Simulation summary

The (11-20) surface plane of Ti4AlSiN2 [P-6m2] (4.4 Å thick) was studied in r²SCAN+D3(BJ), where its surface energy per unit area equals 2.7 J/m². Within HSE06, a neutral Sn-site vacancy (VSn) (12-fold site) in Sr3Pd4Sn7 [P-1] (calculated in a cell of 28 atoms) is found to have a DOS within ~0.4 eV of EF of 0.380 states/eV per atom. Within mBEEF, CrRh [Cmmm] (remark: doubtful: it includes the strain energy of another functional's geometry) is found to have a formation energy of 0.1 eV/atom. Pd5Ni [R32] was studied in PBEsol (remark: without LO-TO splitting), where its highest-frequency Γ mode without LO–TO splitting equals 238 cm^-1. Within OFR2, a neutral In-site vacancy (VIn) (site 3 of 4) in In6N5As [Cm] (calculated in a cell of 36 atoms) is found to have a calculated energy gap between occupied and unoccupied states of 0.000 eV. Within HSE06, Zn substituting for Ni in NiAl2O4 [I41/amd] (1 in 4) is found to have a net magnetic moment of the simulation cell (spin only) of 6 μ_B and a largest single-site spin moment (m_max) of 1.773 μ_B. LaSbO2Te [I4mm] was studied in PBEsol, where its calculated band gap Eg equals 0.8 eV. A Sc-for-Ti substitution (ScTi) in TiMo3 [Fm-3m] (on 1 of 8 sublattice sites) was studied in AM05 (remark: doubtful: it includes the strain energy of another functional's geometry), where its energy of substitution equals 1.1 eV.